Computed values

According to DFT (LDA), YAu2Si2 (I4/mmm) has a net magnetization of 0.00 Bohr magnetons per atom.